Simulation summary

formula  system  theory  remark  E$_{TS}$(covered) − E$_{TS}$(clean), both relative to the gas phase [eV]
the reaction Ru(C2H5)Cp(CO)2* → Ru(C2H4)Cp(CO)2* + H* on Ru(0001) precovered with 10.1 O per nm²  1.59 nm² cell  optB88-vdW//rev-vdW-DF2  the same calculation in rev-vdW-DF2 missed its lab check on clean surfaces' barriers; it binds differently on the clean surface  1.34
reaction SiH4* → SiH3* + H* on Ni-terminated δ-Ni2Si(100) (axes b < a < c) precovered with 1.9 (EtCp) per nm²  slab area 1.57 × 10⁻¹⁴ cm² per cell  r2SCAN+rVV10//rev-vdW-DF2  the same calculation in rev-vdW-DF2 missed its lab check on clean surfaces' barriers; the clean surface's cell may differ in width  0.37
SiH$_{4}$(a) → SiH$_{3}$(a) + H(a) on the Mo(110) surface with a preadsorbed oxygen density of 8.0 atoms/nm²  slab area 1.12 × 10⁻¹⁴ cm² per cell  r2SCAN+rVV10//rev-vdW-DF2  the same calculation in rev-vdW-DF2 missed its lab check on clean surfaces' barriers; the layer rearranges into a higher form than its reference, and a lower one may exist; the clean surface's value is doubtful; the top lies below the separated reactants or products  0.51
SiBr$_{2}$* dissociation into SiBr* and Br* on Si-terminated C54 TiSi$_{2}$(111) with 17.6 Si adatoms per nm²  slab area 1.36 × 10⁻¹⁴ cm² per cell  RPBE//rev-vdW-DF2  the layer has a lower arrangement that the search missed; the barrier may be far too high, as the path may not begin at the reactant's lowest pose; the surface itself rearranges; the layer rearranges into a lower form than its reference; the search may have missed a lower arrangement of the layer; the clean surface's value is doubtful  -0.92
reaction Cu(hfac)2* → Cu(CF3C(O)CC(CF3)O)(hfac)* + H* on Al-terminated θ-CuAl2(001) precovered with 3.8 C2H5 per nm²  1.83 nm² cell, hfac: hexafluoroacetylacetonate  r2SCAN+rVV10//rev-vdW-DF2  the same calculation in rev-vdW-DF2 missed its lab check on clean surfaces' barriers; the barrier may be too high, as the path starts above the reactants' lowest state; the layer rearranges into a higher form than its reference, and a lower one may exist; it binds differently on the clean surface  0.99
splitting of surface-bound N$_{2}$H$_{4}$ into 2 surface-bound NH$_{2}$ fragments on the (111) face of rhodium already carrying 7.9 NH per square nanometer  slab area 1.01 × 10⁻¹⁴ cm² per cell  rev-vdW-DF2  this method missed its lab check on clean surfaces' barriers; the barrier may be too high, as the path starts above the reactants' lowest state; the layer rearranges into a higher form than its reference, and a lower one may exist  1.42
reaction AlH3(N(CH3)3)* → AlH2(N(CH3)3)* + H* on Al/Ni-terminated NiAl(110) precovered with 1.8 (Cp) per nm²  slab area 1.64 × 10⁻¹⁴ cm² per cell  r2SCAN+rVV10//rev-vdW-DF2  the same calculation in rev-vdW-DF2 missed its lab check on clean surfaces' barriers; the clean surface's cell may differ in width  0.28
BH decomposition (BH* → B* + H*) over F-modified Ir(211) with 14.6 F adatoms per nm²  slab area 1.09 × 10⁻¹⁴ cm² per cell  r2SCAN+rVV10//rev-vdW-DF2  the same calculation in rev-vdW-DF2 missed its lab check on clean surfaces' barriers; the layer has a lower arrangement that the search missed; the layer rearranges into a lower form than its reference; the clean surface's value is doubtful  2.10